r2SCAN gives Sn-site Bi in Sr$_{2}$SnO$_{4}$ in P4$_{2}$/ncm, tetragonal (substituted fraction x = 1/4) (remark: doubtful) a cell spin magnetic moment of 0.375 Bohr magnetons and a largest local spin magnetic moment μ$_{spin}$ of 0.072 Bohr magnetons.
HSE06 predicts that As-site Si in ordered Ga$_{0.875}$Al$_{0.125}$P$_{0.75}$As$_{0.25}$ in Cmm2, orthorhombic (substituted fraction x = 1/4) (remark: doubtful) has a cell spin magnetic moment of 1 Bohr magnetons.
r2SCAN+D3(BJ) gives Ge substituting for Ga in GaS in R-3m (1 in 14) a cell spin magnetic moment of 1 Bohr magnetons and a largest local spin magnetic moment μ$_{spin}$ of 0.167 Bohr magnetons.
PBEsol predicts that the neutral S vacancy (5-fold site) in La$_{4}$MnOS$_{6}$ in P6$_{3}$mc, hexagonal (simulation box of 24 atoms) (remark: not the ground state) has a cell spin magnetic moment of 8 Bohr magnetons and a largest local spin magnetic moment μ$_{spin}$ of 3.746 Bohr magnetons.
r2SCAN predicts that the neutral As vacancy (8-fold site) in RbZn$_{4}$As$_{3}$ in P4/mmm, tetragonal (simulation box of 32 atoms) (remark: doubtful) has a cell spin magnetic moment of 0.480 Bohr magnetons and a largest local spin magnetic moment μ$_{spin}$ of 0.016 Bohr magnetons.
r2SCAN predicts that a neutral Ti vacancy in TiGaF6 in R-3 (32-atom cell) has a cell spin magnetic moment of 0.000 Bohr magnetons and a largest local spin magnetic moment μ$_{spin}$ of 0.000 Bohr magnetons.
r2SCAN predicts that O-site B in LiNbO$_{2}$ in P6$_{3}$/mmc, hexagonal (substituted fraction x = 1/16) has a cell spin magnetic moment of 0.919 Bohr magnetons and a largest local spin magnetic moment μ$_{spin}$ of 0.235 Bohr magnetons.
r2SCAN+rVV10 predicts that N-site C (4-fold site) in LiCaMgSiN$_{3}$ in C2/m, monoclinic (substituted fraction x = 1/12) has a cell spin magnetic moment of 1 Bohr magnetons and a largest local spin magnetic moment μ$_{spin}$ of 0.380 Bohr magnetons.
r2SCAN gives Te-site Sb in SrAgTeF in P4/nmm, tetragonal (substituted fraction x = 1/8) (remark: doubtful) a cell spin magnetic moment of 0.333 Bohr magnetons and a largest local spin magnetic moment μ$_{spin}$ of 0.089 Bohr magnetons.
LDA predicts that O-site As (3-fold site) in monoclinic HfO$_{2}$ (substituted fraction x = 1/16) has a cell spin magnetic moment of 1 Bohr magnetons and a largest local spin magnetic moment μ$_{spin}$ of 0.309 Bohr magnetons.
r2SCAN+D3(BJ)-ATM predicts that O-site P in cubic Y$_{2}$O$_{3}$ (substituted fraction x = 1/24) has a cell spin magnetic moment of 1 Bohr magnetons and a largest local spin magnetic moment μ$_{spin}$ of 0.374 Bohr magnetons.
PBEsol predicts that Sr-site Sc in Sr$_{3}$Al$_{3}$Ge$_{2}$SbO$_{14}$ in P321, trigonal (substituted fraction x = 1/6) has a cell spin magnetic moment of 0.998 Bohr magnetons and a largest local spin magnetic moment μ$_{spin}$ of 0.171 Bohr magnetons.